Computed values

Formula & Symmetry & Theory & First-step O2 uptake by mass [%] \\
\hline
NaZn2GaSe4 & I-42m, tetragonal & r2SCAN+rVV10 & 3.2 \\